Calculated properties

We ran GGA-PBE on Nb₂CN (space group P6̄m2, no. 187) (periodic 1/1 multilayer) and found that its V/N is 11.2 Å³ per atom.

We ran GGA-PBE on K2La2BiSb (space group Imm2) (1 + 1 superlattice) and found that its V/N is 37.8 Å³ per atom.

When MnCo₃ (space group Pm3̄m, no. 221) is calculated with WC (remark: doubtful), the V/N is 10.0 Å³ per atom.

When BiSb (space group P2/m) (3 + 3 superlattice) is calculated with PET-MAD-S 1.6 (machine-learned potential), the V/N is 34.3 Å³ per atom.

When GaSbAl₂N₂As₂ (space group P3m1, no. 156) (periodic 1/1 multilayer) is calculated with GGA-PBE, the V/N is 19.4 Å³ per atom.

We ran GGA-PBEsol on ScTlSeS (space group P2₁/m, no. 11) (periodic 2/2 multilayer) and found that its V/N is 23.6 Å³ per atom.

When Li₂CuAgF₄ (space group P6̄m2, no. 187) (periodic 1/1 multilayer) is calculated with PET-MAD-S 1.6 (machine-learned potential), the V/N is 10.2 Å³ per atom.

We ran CHGNet 0.3.0+D3(BJ) (machine-learned potential) on In₂PAs (space group Pmn2₁, no. 31) and found that its V/N is 26.7 Å³ per atom.